Simulation summary

In3S in R-3m, no. 166; r2SCAN+rVV10; photon-energy span of the hyperbolic band: 0.00 eV; chroma in the L*a*b* color space: 2; CIELAB L*: 84; a*: 2; color coordinate b*: -1; minimum plasma energy over polarizations: 5.75 eV
Cu2CdSiSe4 in Pmn21; r²SCAN; formation energy per atom: -0.48 eV atom⁻¹
Cu2Al2TeS3 in C2, no. 5; r²SCAN; lattice thermal conductivity along the a axis at 300 K from the Boltzmann transport equation with r2SCAN: 6.31 W/(m·K); BTE-calculated b-direction phonon thermal conductivity κph at 300 K in r2SCAN: 5.00 W/(m·K); r2SCAN BTE lattice thermal conductivity along c at 300 K: 5.92 W/(m·K); phonon mean-free-path at a normalised accumulated thermal conductivity of 0.5 at 300 K (Peierls–Boltzmann equation, r²SCAN): 165.9 nm; directionally averaged lattice thermal conductivity κl at 300 K for a monoisotopic composition (Peierls–Boltzmann equation, r2SCAN): 5.77 W/(m·K); proportion of heat-carrying phonon scattering due to four-phonon interactions in an r2SCAN BTE calculation at 300 K: 12.7 %
zircon-type ZrSiO4, (100) surface plane; r²SCAN; ionisation energy: 7.73 eV
ordered ScMg0.5Zn1.5 in P-3m1, no. 164, (10-10) surface plane; r²SCAN; surface formation energy: 1.42 J/m²
Y5AlTe4 in I4/m, no. 87; r²SCAN; modulus of elasticity in shear: 35 GPa; Young's modulus E: 87 GPa
MgAl2SiN4 in I-42m; rev-vdW-DF2; net magnetization: 0.00 μB per atom
Y5CdTe4 in I4/m, no. 87; r2SCAN, intrinsic part, bands filled at 300 K; r²SCAN intrinsic SHC for a spin current polarized along its flow direction: 31 ħ/e S/cm; intrinsic spin Hall conductivity calculated with r²SCAN: -183 ħ/e S/cm
samarium aluminate perovskite; HSE; κph at 300 K along the most thermally conductive direction, from the BTE at the HSE06 level: 10.22 W/(m·K)
Cu4MnS4 in I-42m, no. 121; r²SCAN; modulus of elasticity in shear: 33 GPa; Young's modulus E: 88 GPa
CuInSiTe4 in I-4, no. 82; r²SCAN; LTC in the direction of easiest heat flow at 300 K from the phonon Boltzmann equation at the r2SCAN level: 5.30 W/(m·K)
Ag2HgSiSe3S in Pmn21; HSE; net magnetization: 0.00 μB per atom